Calculated properties

Formula; Space group; Functional; Remark; E_mix (ref. AlB2N3 and AlB2P3, both I-4m2) [meV per atom]
Al2B4P5N; C222; RPBE; doubtful: it includes the strain energy of another functional's geometry; 261.2